## lead cadmium tin sulfide Pb3CdSnS5 [R3m, No. 160]
r²SCAN results
enthalpy of formation: -0.6 eV per atom

## Al2In3NP4 [Cm, No. 8], (0 1 0) slab, film 7.8 angstroms in thickness
MACE-MPA-0+D3(BJ) (machine-learned potential) results
E_surf: 0.9 J/m^2

## Cu5CdAs2S6Se2 [Pm, No. 6], distant dopant pair
r²SCAN results
minimum distance between the two cadmium atoms: 6.581 Å

## hafnium tantalum silicide Hf2Ta3Si4 [P2_1/c, No. 14], (0 1 0) slab, film 10.2 angstroms in thickness
r²SCAN results
E_surf: 2.7 J/m^2